We ran r²SCAN+D3(BJ) on Au2BrI (space group P-421m) (+1% uniaxial strain along [110]) and found that its E(ε) − E(0) is 0.160 meV atom⁻¹ and its axial stress under uniaxial loading (tensile positive) is 0.167 GPa.
We ran HSE on tetragonal InGaTe₂ (space group I4/mcm) (uniaxially strained by -1% along [100]) and found that its E(ε) − E(0) is 0.311 meV atom⁻¹ and its axial stress under uniaxial loading (tensile positive) is -0.322 GPa.
We ran r²SCAN on magnesite (MgCO₃) (space group R3̄c) (uniaxial strain ∥ [11̄00]: -4.5%, transverse dimensions constant) and found that its E(ε) − E(0) is 18.78 meV atom⁻¹ and its axial stress under uniaxial loading (tensile positive) is -14.52 GPa.
When trigonal TiP₂O₆F₂ (space group P3̄m1) (biaxial ε_∥ = +1.5%, (0001) plane) is calculated with optB88-vdW (remark: doubtful: it relaxed to a cell whose proportions differ from the given one's by over 8%), the E(ε) − E(0) is 4.021 meV atom⁻¹ and the average in-plane stress (σ_xx + σ_yy)/2 (tensile > 0) is 3.569 GPa.
We ran GGA-PBEsol on ceria (CeO₂) (space group Fm3̄m) (uniaxially strained by +0.75% along [001]) and found that its E(ε) − E(0) is 0.594 meV atom⁻¹ and its axial stress under uniaxial loading (tensile positive) is 2.274 GPa.
When rhombohedral GaAl₂BP₄ (space group R3m) (biaxial ε_∥ = +2.4%, (0001) plane) is calculated with r²SCAN, the E(ε) − E(0) is 13.21 meV atom⁻¹ and the average in-plane stress (σ_xx + σ_yy)/2 (tensile > 0) is 4.648 GPa.
When TiPd2 (space group I4/mmm) (-1% uniaxial strain along [001]) is calculated with PET-MAD-S 1.6 (machine-learned potential), the E(ε) − E(0) is 0.717 meV atom⁻¹ and the axial stress under uniaxial loading (tensile positive) is -1.503 GPa.
We ran GGA-PBEsol on trigonal LiRhS₂ (space group P3̄m1) (+4.5% shear, axes [0001] and [11̄00]) and found that its E(ε) − E(0) is 3.083 meV atom⁻¹ and its σ_shear is 1.415 GPa.